Computed values

Calculations on the gas-phase reaction Mo(vtms)(CO)5 → Mo(CO)5 + SiMe3(vinyl) (vtms: vinyltrimethylsilane) with a collision-limit estimate on PBE0-D3(BJ) (remark: not checked against measurements) yield a log10 of an upper bound on the high-pressure rate constant in s⁻¹ (200 °C) of 6.2, a log10 of an upper bound on the high-pressure rate constant in s⁻¹ (300 °C) of 8.5 and a log10 of an upper bound on the high-pressure rate constant in s⁻¹ (400 °C) of 10.2.
With rev-vdW-DF2, we obtain for the band of the symmetric N-C stretch of CH3 bonded to N (mixed with the rock of CH3 bonded to N; one mode per cell) at the reacting site after the step N-H* + SiMe3(NMe2) → N-SiMe2(NMe2)* + CH4 on β-Si$_{3}$N$_{4}$(0001) with 6.0 NH$_{2}$/nm² and 6.0 NH/nm² (1.5 nm² surface cell) (remark: the product may have lower forms) a mean length of the stretching bonds of 1.457 Å.
With HSE06, we obtain for an As–B defect pair ($\mathrm{As_{Si}}$–$\mathrm{B_{Si}}$) in low quartz (silica) (charge -1, spin 1/2, about C1 symmetry, nucleus: Si with 4 O at 1.60 to 1.63 Å, 3.19 Å from the atom with the most spin) (remark: this charge is never the stable one; the isotropic part lacks core polarization) a principal ²⁹Si hyperfine value (smallest in size) of -3.01 MHz, a principal ²⁹Si hyperfine value (middle in size) of -3.33 MHz and a principal ²⁹Si hyperfine value (largest in size) of -10.2 MHz.
Calculations on polar orthorhombic (Pca21) Hf0.5Zr0.5O2 (clamped to the polar phase's (111) plane at -1% biaxial strain, in its own lowest orientation, one quasi-random Hf16Zr16O64 cell) with HSE06 on r²SCAN+rVV10 geometries (remark: not checked against measurements) yield an energy relative to the polar Pca21 film of 0.0 meV per formula unit.
With HSE06, we obtain for Cu at an interstitial site in hafnia (#29) (remark: a lower state may be missing; the carriers may be the host's own; this method missed its lab check on levels) a zero phonon line (electron capture at charge +2) of 4.01 eV, a relaxation energy (electron capture at charge +2) of 1.29 eV, a mean phonon energy (electron capture at charge +2) of 68 meV, a lower bound on the Huang Rhys factor (electron capture at charge +2) of 19.1, a classical barrier to nonradiative capture (electron capture at charge +2) of 1.43 eV and an emission peak if radiative (electron capture at charge +2) of 2.72 eV.
With r²SCAN+rVV10, we obtain for m-ZrO$_{2}$ (P21/c) (coherent with the (111) plane of the polar phase at +3% biaxial strain, in its own most stable orientation) (remark: not checked against measurements) an energy relative to the polar Pca21 film of -46.4 meV per formula unit.
With HSE06 on r²SCAN geometries, we obtain for an O atom (bonded to 2 In and 1 Ga; 2.94 Å from the defect) at an O vacancy holding two H (charge +2; as one H on metal and a hydroxyl; the missing O was bonded to 1 In, 1 Ga and 1 Zn; nearest metals Ga at 1.8 Å, In at 2.1 Å, Zn at 2.6 Å, Ga at 3.1 Å and Zn at 3.8 Å) in amorphous InGaZnO4 of low density (4.75 g/cm³) (remark: such values missed their lab check; a learned potential made the glass) a quadrupole coupling C_Q of ¹⁷O of 5.56 MHz.
Calculations on the reaction triazole → C2H3N3* (with its ring open; triazole = 1,2,4-triazole) on pristine W(110) (surface cell area 1.13 nm²) with optB88-vdW//r²SCAN+rVV10 (remark: r2SCAN+rVV10 missed its lab check on barriers) yield an activation barrier (from the adsorbed state) of 0.19 eV and a transition-state energy (relative to the separated reactants) of -1.86 eV.
With ωB97M-V/SMD//B3LYP-D4, we obtain for the aqueous cleavage of the B-F bond of [B(OH)F2-F]⁻ by water (helped by HF) (3 further explicit waters, etchant at 1 mol/L, dissociative path) (remark: this method missed its lab check) a Gibbs energy of the reactant complex relative to the separated reactants (25 °C) of 20.0 kJ/mol, a Gibbs energy of the first transition state relative to the separated reactants (B-F breaks and H transfer, 25 °C) of 76.1 kJ/mol, a Gibbs energy of the intermediate relative to the separated reactants (with the bond broken and nothing in its place, 25 °C) of 73.3 kJ/mol and a Gibbs energy of the product complex relative to the separated reactants (25 °C) of 39.0 kJ/mol.
With transition-state theory on rev-vdW-DF2//r²SCAN+rVV10 (no better than guessing on published processes), we obtain for the initial uptake of WF6 with no inhibitor on pristine TiN(100) against an amorphous SiO$_{2}$ surface carrying 4.1 OH groups per nm² (p$_{precursor}$ = 10 Pa) (remark: this method missed its lab check on sticking probabilities; first steps on ideal surfaces, not a film's selectivity; one patch of a glass that a learned potential made; the slab has a lower form; this approach missed its lab check on selectivity; uptake on TiN(100) may be too high) a log10 of the uptake rate on TiN(100) over that on SiO2 (250 °C) of 7.2, a log10 of the uptake rate on TiN(100) over that on SiO2 (400 °C) of 6.7 and a log10 of the uptake rate on TiN(100) over that on SiO2 (550 °C) of 6.4.
Calculations on the gas-phase reaction HCl + SiH(NH2)3 → H2 + SiCl(NH2)3 (second reactant: a molecular model of a hydride on nitride; surface modeled: silicon nitride) with PBE0-D3(BJ)//ωB97X-D3(BJ) (remark: not checked against measurements) yield an activation enthalpy at 298 K (from separated reactants, singlet path) of 73.5 kJ/mol.
Calculations on the reaction HfCpCl3 → Hf(C5H5)Cl2* + Cl* (HfCpCl3 = trichloro(cyclopentadienyl)hafnium) at a full inhibitor layer of acetylacetone (enol) (bound by Hacac → C5H7O2* + ½ H2; 2.5 per nm²) on pristine Ru(0001) (surface cell area 1.57 nm²) with r²SCAN+rVV10 (remark: the inhibitors move aside, over an unknown barrier) yield a Bader charge of the reacting Hf atom at the transition state of 2.20 e and a Bader charge of the reacting Cl atom at the transition state of -0.60 e.